First-principles data

Within DFT (r2SCAN), NbW$_{3}$C$_{4}$ (niobium tungsten carbide) (space group Fmm2) is found to have a volume of 10.7 Å³/atom. Within DFT (PBEsol), the (11-20) surface of TbAl2Ge2 (space group P-3m1) (8.4 Å film) is found to have a surface energy of 1.10 J/m2. zircon-type O$_{4}$VYb was studied in SOGGA (remark: 4f moments left out), where its magnetic moment equals 0.00 μB/atom. Cl replacing N (ClN) in Y$_{9}$In$_{3}$N$_{2}$ (yttrium indium nitride) (space group P-3m1) (site fraction 1/4) was studied in DFT (PBEsol), where its substitution energy equals 1.76 eV. Within DFT (r2SCAN), a neutral La-on-Al antisite (LaAl) (4-fold site) in La-Pt-Al-Sn compound La$_{2}$Pt$_{4}$Al$_{3}$Sn (space group P-4m2) (simulation box of 30 atoms) is found to have a density of states within about 0.4 eV of the Fermi level of 0.532 states/eV per atom. Within DFT (PBEsol), the ordered Si$_{1.5}$Ge$_{0.5}$C (100) surface (space group Pmn2$_{1}$) (7.8 Å slab) is found to have an ionization potential of 4.96 eV. Within DFT (r2SCAN), the Ca-Ag-Cu-Ni compound Ca$_{2}$Ag$_{2}$CuNi$_{7}$ (space group Pm) is found to have a bulk modulus of 127 GPa. RuSeTe (space group P2$_{1}$/c) was studied in DFT (PBEsol), where its transverse speed of sound in a polycrystal equals 3.059 km/s and its elastic Debye temperature equals 371.6 K. Within rev-vdW-DF2, the Nb-Ru-In compound Nb$_{2}$Ru$_{3}$In (space group P4/mmm) is found to have a density of states within about 0.4 eV of the Fermi level of 0.905 states/eV per atom. A neutral Ni-on-Sn antisite in Sc5Ni2Sn (space group Fmmm) (32-atom cell, from the pure elements) was studied in SCAN+rVV10 (remark: doubtful: it includes the strain energy of another functional's geometry), where its formation energy equals 1.47 eV. Within r2SCAN+D3(BJ), a sheet of Hf3Zr2S9Te (space group Cm) (1 layer) is found to have a cleavage energy of 0.30 J/m2. Within DFT (r2SCAN), a (100)-oriented surface of Ru-Ir-Cu-Al compound RuIr$_{2}$Cu$_{2}$Al$_{4}$ (space group I-4m2) (8.1 Å slab) is found to have a surface energy of 0.44 J/m2. Within hybrid DFT (HSE06), a (110)-oriented surface of Ta-Ni-Ga compound TaNiGa (space group I4mm) (12.1 Å slab) is found to have a work function of 4.37 eV. Within MACE-MPA-0 (machine-learned potential), Ir substituting for Pd in B2 PdCu (space group Pm-3m) (1 in 16) is found to have a substitution energy of 1.08 eV. Within DFT (r2SCAN), Al$_{2}$GeMg$_{3}$O$_{8}$ (space group Cm) is found to have a calculated widest gap near the Fermi level of 3.646 eV and a calculated gap between filled and empty levels of 3.646 eV. Er substituting for Sn in chalcopyrite-type ZnSnP2 (1 in 8) was studied in DFT (PBEsol), where its substitution energy equals -0.21 eV.